Relaxed structures from a DFT study of randomly placed F atoms on Si sites in TiSi2 (Fddd); 11.9 per 100 lattice sites, or 18% of the Si sites

They can include metastable forms, forms that only their symmetry keeps from distorting, and reference structures, such as a clean host or a free molecule. Many lattices were held, and may come from another functional. Learned potentials proposed many of the starting structures, and made any amorphous part.

A periodic cell (25 F, 115 Si and 70 Ti atoms), relaxed in PBEsol with the lattice free:
210
Lattice="-4.7396 -12.1555 4.2548 4.6676 4.091 12.794 -12.0862 8.2471 4.402" pbc="T T T"
Si -1.097 -3.228 2.039
Ti -3.641 -2.044 2.122
Si -1.351 -0.671 2.1
Si -3.649 0.797 2.102
F -9.384 5.932 3.983
Si -2.291 -6.761 4.103
Ti -2.56 -4.074 4.069
Si -2.452 1.387 4.086
Si -4.731 -10.796 4.2
Ti -4.749 -8.059 4.25
Si -2.465 -1.218 4.238
Ti -4.883 0.019 4.215
Ti -0.024 -0.01 4.18
Si -4.759 -2.736 4.291
F -7.221 -1.614 4.342
Si -4.878 -5.351 4.399
Ti -7.231 -3.838 4.381
Si -9.672 2.875 4.366
Si -7.225 1.482 4.503
Si -4.973 2.614 4.514
Ti -7.152 4.107 4.501
F -11.373 6.883 4.714
F 0.344 -0.223 6.125
Ti -5.88 -10.144 6.295
Si -1.112 -4.353 6.338
Ti -6.146 -1.923 6.312
Ti -13.3 2.325 6.309
Si -1.109 3.578 6.266
Si -3.569 -8.815 6.419
Si -5.877 -7.378 6.41
Ti -8.436 -6.18 6.417
Ti -3.475 -6.12 6.407
Si -6.057 -4.672 6.414
Si -3.598 -3.412 6.359
Ti -1.207 -1.67 6.419
Si -3.821 -0.784 6.363
Si -6.011 0.814 6.415
Ti 1.074 1.823 6.402
Ti -3.401 1.94 6.375
Si -10.938 3.599 6.403
Si -3.651 4.692 6.422
F -8.441 -8.326 6.483
Si -10.898 -7.34 6.49
Si -10.735 -4.691 6.482
Si -8.501 -3.27 6.521
Ti -10.898 -1.812 6.545
Si -10.745 1.008 6.504
Ti -6.154 6.072 6.523
Ti -10.976 6.332 6.538
Si -8.482 -0.473 6.62
Ti -8.482 2.29 6.598
F -6.332 3.895 6.564
Si -8.736 4.949 6.592
F -12.735 -0.752 6.721
F -1.704 0.723 6.777
Ti -7.317 -8.121 8.394
Si -7.22 -5.362 8.417
Si -2.54 -2.601 8.418
Si -4.734 1.257 8.438
Si 2.202 3.003 8.439
Ti -5.177 3.858 8.399
Si -4.791 -9.445 8.526
Si -4.889 -6.741 8.533
Si -2.529 -5.073 8.479
Ti -4.878 -3.991 8.508
Si -4.937 -1.276 8.51
Ti -2.397 0 8.541
Ti -12.046 0.095 8.493
Si -2.488 2.844 8.546
Ti -0.142 4.1 8.524
Si -2.435 5.347 8.516
Si -9.6 7.058 8.526
Ti -2.37 -7.951 8.591
Si -11.812 -5.255 8.62
Ti -14.462 -4.116 8.58
Si -7.18 -2.668 8.567
Si -9.6 -1.212 8.647
Si -12.215 2.908 8.625
Si -9.562 -6.645 8.672
Ti -9.543 -3.97 8.723
Si -12.016 -2.687 8.66
Si 0.155 -1.328 8.75
Ti -7.199 0.191 8.659
Si 0.123 1.259 8.74
Si -9.887 1.686 8.674
F -6.915 2.707 8.671
Si -12.373 5.464 8.654
Si -7.442 5.58 8.679
Ti -0.18 -3.961 8.759
Si -14.479 -1.036 8.755
Ti -9.957 4.373 8.796
F -8.001 1.116 10.236
F -3.01 -7.164 10.334
F -3.03 0.443 10.384
F -10.538 5.439 10.528
Ti -3.81 6.192 10.527
Ti -6.16 -5.917 10.647
F -1.316 -3.826 10.647
Ti -3.637 -1.787 10.601
Ti -6.254 2.146 10.642
Si -3.793 3.419 10.559
Si -6.133 4.899 10.638
Ti -1.486 -5.881 10.724
Si -13.216 -4.664 10.702
Si -5.952 -3.161 10.722
Ti -8.435 -2.102 10.725
Si -10.768 -0.548 10.717
Ti -1.377 1.97 10.69
Si 1.078 3.446 10.657
Si -1.32 4.797 10.675
Si -8.703 8.754 10.746
Si -3.873 -4.535 10.759
F -8.419 -4.281 10.784
Si -10.912 -3.222 10.761
Si -15.584 -3.094 10.75
Ti -13.201 -1.859 10.774
Si -5.972 -0.69 10.778
Si -8.72 3.346 10.763
Ti -8.662 6.091 10.835
Si -0.905 -1.058 10.877
Si 1.073 0.857 10.862
Ti -11.284 2.043 10.878
Si -6.285 7.502 10.857
F -13.438 1.175 11.315
Ti -7.561 -4.127 12.733
Ti -2.333 -3.964 12.711
Si -0.098 2.751 12.744
Ti -2.564 4.067 12.695
Si -4.879 5.349 12.68
Si -4.926 -5.291 12.8
Si 0.001 -5.349 12.781
Si -9.758 -2.45 12.847
Si -2.412 -1.189 12.81
Si -7.507 -0.995 12.756
Si 2.489 1.725 12.826
Si -4.835 2.647 12.761
Si -9.871 3.038 12.792
Ti -7.365 4.087 12.758
Ti 2.197 4.267 12.77
Si -0.179 5.49 12.841
Si -2.612 6.756 12.827
Si -2.437 -6.635 12.932
F -9.283 -5.134 12.946
Ti -12.094 -3.889 12.852
Si -0.022 -2.687 12.852
Si -14.458 -2.528 12.896
Si -12.079 -1.11 12.896
Si -2.588 1.372 12.942
Si -7.358 1.474 12.936
Si -7.184 6.684 12.906
Ti -4.886 8.1 12.892
Ti -9.801 0.253 12.96
Ti -4.996 -0.049 13.116
Ti 0.04 0.04 13.055
Si -9.793 5.549 13.131
Ti -9.587 8.193 13.236
F -5.043 -2.176 13.294
Si -12.097 1.609 13.283
F -7.885 9.25 13.553
F -10.74 1.055 14.675
Si -1.239 3.475 14.737
F 1.178 -0.253 14.8
Si -6.304 2.869 14.779
Si -1.211 -7.378 14.917
Ti -3.728 -5.992 14.938
Si -6.14 -4.675 14.922
Si -1.22 -4.698 14.887
Si 1.194 -3.346 14.91
Ti -6.154 -1.901 14.948
Si -3.55 -3.364 15.037
Si -8.486 -3.251 14.98
Ti -10.934 -2.088 14.964
Ti -1.288 -1.976 14.967
Si -8.627 -0.748 15.028
F -6.046 0.163 14.968
Si -1.366 0.855 14.988
Ti -8.812 2.054 14.983
Ti -5.907 5.771 14.986
Ti -1.43 6.11 15.016
Ti -8.596 10.405 14.978
Si -13.225 -0.913 15.089
Si -3.507 -0.589 15.095
Ti -3.586 2.258 15.133
Si -8.41 4.685 15.051
Si -3.744 7.428 15.101
Si -6.087 8.578 15.101
Si -10.853 3.721 15.163
F -8.759 7.54 15.152
F -4.194 4.357 15.402
Ti -10.508 6.416 15.418
Si -2.403 -5.252 16.938
Si -7.283 2.715 16.937
Ti -7.723 7.982 16.997
Si -7.31 -2.69 17.108
Si -2.469 -2.629 17.113
Si -9.882 -1.357 17.116
Si -4.873 -1.229 17.133
Ti -7.288 0.047 17.084
Ti -12.161 0.26 17.084
Ti -4.871 -4.008 17.174
Si -5.024 1.395 17.225
Ti -4.981 4.136 17.224
Si -7.282 5.317 17.166
Ti -9.622 4.02 17.283
F -9.571 7.031 17.299
Si -9.598 1.416 17.359
Si -10.938 -0.465 19.091
Ti -8.554 -1.976 19.256
Si -8.471 0.696 19.322
Ti -10.936 2.203 19.338

A periodic cell (25 F, 115 Si and 70 Ti atoms), relaxed in PBEsol with the lattice free:
210
Lattice="-12.0478 -4.0077 -0.1165 2.5331 -12.1435 8.6013 -2.3191 8.1123 12.8652" pbc="T T T"
F -10.323 -2.752 1.48
Ti -3.928 -1.789 1.542
F -5.15 -3.331 1.778
Si -0.746 -0.318 1.848
Ti -8.626 -1.88 1.975
Ti -10.785 -6.007 2.058
Si -8.315 -4.691 2.056
Si -6.209 -0.591 2.181
F -2.995 -2.376 3.071
Ti -2.132 -3.961 3.91
Si 0.122 -5.379 4.131
Ti -11.996 -3.972 4.136
Si -7.179 -6.787 4.239
Si -4.712 -5.418 4.164
Si -9.583 -5.259 4.174
Ti -7.188 -4.01 4.206
Si -7.385 -1.35 4.19
Ti -4.842 -0.111 4.241
Ti -9.573 -8.103 4.25
Si -2.098 -6.489 4.303
Si -9.626 -2.706 4.272
Si -2.453 1.37 4.3
Si 0.188 -2.748 4.409
Si -12.328 -1.249 4.517
F -4.764 -2.103 4.774
F -2.552 -3.294 5.662
Si -3.231 -0.22 6.192
Si 1.153 -8.76 6.339
Ti -3.58 -6.11 6.34
Si -10.776 -4.633 6.325
Si -8.421 -3.299 6.285
Ti -6.02 -1.989 6.303
Si -8.35 -8.755 6.382
Si -6.01 -7.32 6.372
Si -10.65 -7.199 6.382
Ti -8.345 -5.973 6.365
Ti 1.098 -5.924 6.411
Si -5.875 -4.669 6.351
Ti -10.725 -1.958 6.441
Ti -1.206 -1.932 6.415
Si -8.39 -0.643 6.384
Si -5.926 0.727 6.357
Si -1.036 0.9 6.404
Ti -3.559 2.361 6.405
Ti -5.992 -10.159 6.452
Si -1.173 -7.402 6.464
Si -10.731 0.72 6.472
Si -3.755 -8.799 6.552
F -8.169 -11.988 6.742
F -0.651 -4.787 6.746
F -1.344 3.912 7.548
Si -4.101 -1.503 8.092
F -8.76 -13.935 8.191
F -6.628 -2.118 8.21
Ti -9.546 -12.055 8.282
Si -9.659 -9.38 8.41
Si -11.942 -5.304 8.435
Si -4.752 1.196 8.391
Ti 0.16 -12.087 8.489
Si 0.062 -9.42 8.548
Ti -7.188 -8 8.511
Si 0.081 -6.901 8.539
Si -9.496 -6.706 8.545
Si -4.83 -6.728 8.492
Si -7.152 -5.194 8.5
Ti -9.594 -3.987 8.511
Ti -7.125 -0.056 8.508
Ti -2.205 0.06 8.507
Si -7.118 2.755 8.512
Ti -4.757 4.11 8.479
Ti -4.859 -12.174 8.641
Si -4.928 -9.505 8.625
Ti -2.39 -8.082 8.556
Ti 0.062 -4.136 8.558
Ti -4.727 -3.964 8.553
Si -11.952 -2.641 8.589
Si -9.507 -1.323 8.575
Ti -11.859 0.035 8.626
Si -9.497 1.35 8.562
Si -2.458 -10.784 8.68
Si -2.501 -5.389 8.654
Si -2.225 -2.846 8.652
F -6.555 -13.171 8.827
Si -2.695 2.483 8.853
F -7.846 -11.203 9.049
F -9.52 -12.521 10.237
Si -10.594 -8.628 10.501
Ti -3.354 6.068 10.481
Si -3.67 -7.383 10.626
Ti -10.77 -6.006 10.637
Ti -5.972 -5.999 10.641
Si -8.317 -4.657 10.63
Si -8.317 0.736 10.65
Ti -5.872 1.995 10.589
Si -8.335 3.397 10.63
Si -5.89 4.733 10.566
Si -1.08 -11.434 10.719
Ti -8.396 -10.188 10.691
Si -1.251 -8.92 10.678
Si -6.05 -8.772 10.67
Si -8.317 -7.325 10.665
Ti -1.098 -6.027 10.733
Si -3.553 -4.634 10.73
Si -10.735 -3.313 10.689
Si -5.883 -3.304 10.731
Si -1.091 -3.263 10.731
Ti -8.35 -2.003 10.717
Ti -3.534 -1.83 10.672
Si -6.11 -0.793 10.744
Si -1.058 -0.659 10.704
Si -10.679 -0.641 10.71
Ti -10.704 2.074 10.693
Si -3.545 3.535 10.72
Ti -3.589 -10.068 10.775
Ti 1.23 -9.983 10.776
Si -13.117 0.7 10.771
Si -5.894 -11.323 10.916
Ti -1.212 1.999 10.925
F -3.722 0.414 11.057
F 0.664 -7.062 11.219
F -0.414 -5.393 12.596
Si -4.659 5.473 12.598
Si -2.565 -6.885 12.72
Ti -4.689 0.101 12.728
Ti -7.144 4.18 12.723
Ti -9.484 -8.129 12.756
Ti -4.792 -8.115 12.8
Ti -0.009 -7.99 12.813
Si -7.136 -6.765 12.796
Si -9.516 -5.373 12.771
Si -4.757 -5.36 12.791
Ti -11.928 -4.047 12.802
Ti -7.12 -4.01 12.817
Si -9.518 -2.725 12.838
Si -4.731 -2.592 12.799
Si -2.164 -1.52 12.761
Si -11.803 -1.302 12.786
Ti -9.512 0.038 12.838
Si -7.127 1.314 12.778
Si -11.928 1.399 12.814
F -2.343 1.8 12.789
Si -9.497 2.756 12.799
Si -4.896 2.907 12.751
Si -9.676 5.196 12.755
Si -2.324 6.676 12.796
Ti -7.137 -12.176 12.92
Si -4.696 -10.838 12.926
Si -7.127 -9.445 12.856
Si -2.364 -9.425 12.876
Ti -2.223 -4.187 12.851
Si 0.193 -2.769 12.909
Si -7.157 -1.264 12.878
Ti -12.058 4.15 12.856
Ti -2.381 4.008 12.992
Si -9.453 -10.857 13.057
F -0.396 -7.518 14.671
Si -3.177 -0.55 14.68
Si -5.851 1.965 14.819
Ti -3.319 2.04 14.781
Si -10.735 -7.535 14.875
Si -5.918 -7.347 14.946
Ti -8.31 -6.055 14.924
Ti -3.544 -6.019 14.916
Si -10.697 -4.782 14.898
Si -5.89 -4.739 14.925
Si -8.365 -3.334 14.94
Si -3.53 -3.259 14.872
Si -12.99 -0.632 14.894
F -3.668 4.176 14.93
Ti -5.851 -10.066 15.013
Si -8.289 -8.77 14.963
Si -3.475 -8.676 14.967
Ti -10.733 -1.996 14.956
Ti -5.983 -2.044 14.955
Ti -1.068 -2.046 14.993
Si -8.402 -0.692 15.005
Si -10.724 0.774 14.979
Ti -8.362 2.079 14.96
Si -1.376 -4.624 15.22
Si -0.969 0.689 15.208
Ti -10.742 -10.35 15.259
F -5.561 -0.379 15.939
F -6.341 -2.423 16.909
Si -7.031 -5.383 17.011
Si -11.939 -5.346 17.019
Ti -4.773 -3.758 16.99
Si -9.349 -9.405 17.139
Ti -7.066 -8.061 17.118
Si -9.497 -6.752 17.05
Si -4.736 -6.713 17.096
F -0.089 -6.319 17.084
Ti 0.27 -4.212 17.132
Ti -9.57 -4.061 17.092
Ti -2.435 -0.175 17.13
Ti -7.123 -0.032 17.13
Si -2.049 -3.018 17.177
Si -11.869 -2.713 17.163
Si -9.503 -1.411 17.158
Si -2.681 -5.394 17.288
F -4.083 -1.487 17.472
Si -7.955 -4.579 19.023
Ti -10.669 -5.9 19.144
Si -8.284 -7.246 19.236
Si -10.574 -8.763 19.25
Ti -5.803 -5.999 19.332
Si -0.748 -3.345 19.266
Ti -3.461 -2.12 19.319
Si -5.866 -3.245 19.435
F -3.323 -4.202 19.789
F -4.733 -5.815 21.186

A periodic cell (25 F, 115 Si and 70 Ti atoms), relaxed in PBEsol with the lattice free:
210
Lattice="-12.0243 0.0898 -4.243 -2.3636 -12.2222 8.6322 -2.5101 8.1107 12.852" pbc="T T T"
Si -10.841 0.647 -2.106
Si -8.362 -0.714 -1.987
Si -11.885 -2.767 -0.003
Ti -11.996 -0.103 0.007
Si -9.61 1.197 -0.021
Ti -9.438 -4.043 0.06
Si -7.1 -2.717 0.078
Si -9.537 -1.353 0.062
Si -4.74 -1.282 0.075
Ti -7.129 0.035 0.066
Ti -2.355 -0.018 0.067
F -11.91 -5.754 0.643
F -1.641 -0.553 1.929
Si -10.796 -0.746 2.146
Si -8.441 0.63 2.102
Ti -10.686 2.038 2.115
Si -13.083 3.196 2.114
Si -13.263 -7.465 2.222
Ti -10.698 -6.129 2.154
Si -8.281 -4.821 2.242
Si -10.716 -3.406 2.19
Si -5.9 -3.28 2.189
Ti -13.138 -2.185 2.208
Ti -8.347 -2.048 2.196
Ti -3.469 -1.84 2.175
Si -5.969 -0.637 2.226
Si -13.107 0.679 2.169
Si -3.787 0.968 2.174
Ti -6.147 2.108 2.18
F -6.423 -7.229 3.72
F -7.007 2.412 3.952
Ti -9.587 -8.092 4.243
Ti -11.833 4.722 4.246
Si -11.933 -9.533 4.265
Si -12.01 -6.765 4.273
Ti -11.903 -4.054 4.345
Ti -2.321 -4.025 4.316
Ti -7.107 -3.934 4.341
Si -9.597 -2.658 4.28
Si -4.721 -2.653 4.283
Si -11.975 -1.13 4.291
Si -7.199 -1.132 4.32
Ti -9.649 0.057 4.26
Si -2.254 1.205 4.291
Si -9.51 -5.342 4.407
Si -4.679 -5.16 4.379
Ti -4.707 0.015 4.364
Si -2.492 -1.417 4.535
F -13.698 1.958 4.512
Si -14.057 -2.568 4.586
Si -10.648 2.324 4.619
F -4.365 3.018 4.718
F -7.956 -7.93 5.305
F -1.768 -4.348 6.168
Si -8.589 -3.583 6.298
Si -8.464 -0.542 6.346
Ti -10.812 -10.29 6.447
Ti -5.892 -10.198 6.415
Si -13.165 -9.006 6.383
Si -3.516 -8.965 6.449
Si -10.838 -7.546 6.368
Si -6.092 0.746 6.426
Ti -13.265 2.126 6.352
Ti -8.508 2.137 6.421
Ti -3.678 2.084 6.394
Si -10.843 3.745 6.422
Si -8.301 -11.541 6.543
Ti -8.375 -6.423 6.539
Si -6.188 -4.971 6.497
Si -10.831 -4.885 6.53
Ti -10.811 -2.048 6.459
Ti -6.136 -2.048 6.506
Si -13.217 -0.667 6.461
Si -3.641 -0.735 6.521
Si -10.905 0.722 6.46
Si -13.234 4.769 6.5
Ti -3.472 -5.884 6.558
Si -13.01 -3.579 6.573
Si -6.264 3.427 6.587
Si -8.578 4.832 6.628
Si -5.656 -7.447 6.698
Ti -13.09 -6.311 6.651
F -3.889 -3.82 7
F -8.379 -8.519 7.551
F -3.18 3.497 7.781
F -7.236 -2.373 8.207
Si -2.295 -10.983 8.533
Ti -11.9 -8.383 8.474
Si -10.013 -6.484 8.527
Ti -14.669 -3.92 8.469
Ti -7.211 -0.19 8.542
Si -9.509 1.179 8.53
Si -7.122 -10.807 8.643
Si -9.603 -9.557 8.648
Si -4.65 -9.563 8.576
Ti -2.29 -8.287 8.553
Ti -9.625 -3.974 8.6
Si -12.074 -2.674 8.61
Si -4.713 -1.392 8.63
Si -9.733 -1.3 8.611
Si -14.478 -1.221 8.597
Ti -2.41 -0.015 8.599
Ti -12.062 0.076 8.633
Si -4.905 1.166 8.571
Si -14.436 1.45 8.591
Si -7.284 2.616 8.64
Ti -4.893 3.956 8.618
Si -12.114 5.294 8.595
Si -7.366 5.361 8.639
Si -14.448 6.803 8.637
F -12.93 -6.741 8.701
Si -7.242 -5.491 8.678
Ti -9.751 3.862 8.688
Ti -14.508 4.173 8.676
Si -4.55 -6.807 8.756
Si -2.164 -5.631 8.793
Ti -4.565 -4.145 8.804
Ti -6.884 -8.179 8.898
F -11.611 2.759 9.001
F -14.174 -8.992 9.467
Si -12.89 -4.458 10.283
F -11.961 -8.426 10.459
Si -8.76 -7.457 10.605
F -3.629 -4.2 10.65
Ti -3.507 -10.485 10.679
Si -3.413 -7.862 10.722
Si -8.429 -4.761 10.698
Si -6.223 -3.379 10.701
Ti -3.609 -2.139 10.736
Ti -13.292 -1.952 10.74
Ti -8.474 -2.041 10.734
Si -10.883 -0.669 10.744
Si -8.36 0.669 10.694
Si -3.644 0.716 10.733
Ti -10.799 2.073 10.691
Si -6.076 4.73 10.749
Ti -13.183 6.041 10.739
Ti -6.083 -6.26 10.8
Si -10.788 -3.308 10.777
Si -6.071 -0.788 10.781
Si -13.292 0.821 10.764
Ti -6.034 1.999 10.755
Si -8.43 3.345 10.769
Si -3.663 3.346 10.809
Si -10.76 4.928 10.761
Ti -3.649 6.015 10.755
Ti -8.422 6.126 10.803
Si -6.032 7.38 10.751
F -6.142 -8.387 10.916
Ti -10.988 -6.198 10.856
Si -13.545 3.465 11.022
F -13.998 -6.571 11.108
F -11.751 -7.266 12.462
Si -3.168 -6.426 12.481
F -15.901 -6.133 12.617
Ti -5.114 -8.157 12.716
Si -7.632 -6.628 12.727
Si -14.625 -2.583 12.743
Si -9.7 -5.229 12.817
Ti -9.643 0.017 12.79
Si -11.924 1.347 12.832
Si -5.087 -5.12 12.851
Ti -12.117 -3.957 12.852
Ti -7.375 -4.016 12.931
Si -4.963 -2.659 12.867
Si -9.692 -2.637 12.932
Si -7.329 -1.268 12.934
Si -12.099 -1.236 12.873
Ti -4.822 0.038 12.865
Ti -14.492 0.174 12.91
Si -7.268 1.303 12.901
Si -9.598 2.748 12.898
Si -4.854 2.751 12.891
Ti -7.254 4.07 12.896
Si -4.881 5.338 12.875
Ti -9.873 -7.939 12.972
F -13.434 -5.578 13.284
F -5.577 -7.315 14.531
F -12.882 -3.452 14.713
Ti -3.927 -6.273 14.877
Si -10.701 -4.92 14.93
Si -3.665 -3.451 14.948
Si -10.861 0.575 14.874
Ti -8.508 -6.131 15.045
Si -6.172 -4.721 15.034
Ti -11.049 -2.178 15.018
Ti -15.7 -2.068 14.985
Ti -6.087 -2.033 15.042
Si -13.332 -0.691 14.982
Si -3.658 -0.743 15.013
Si -6.101 0.655 14.99
Ti -3.69 2.019 15.012
Si -6.058 3.377 15.029
Si -3.666 4.743 15.042
Si -8.521 -3.281 15.05
Ti -8.411 2.03 15.079
Ti -13.231 -5.865 15.235
Si -15.752 -4.785 15.225
F -12.622 -4.881 16.81
Si -9.238 -1.671 16.772
Ti -4.803 -4.26 17.126
Si -4.85 -1.326 17.129
Si -7.206 -5.583 17.192
Ti -9.629 -4.206 17.232
Si -7.139 -2.914 17.19
Ti -7.249 -0.004 17.176
Si -4.937 1.295 17.171
Ti -14.418 -4.139 17.297
Si -11.725 -2.531 17.427
Si -6.027 -3.478 19.309
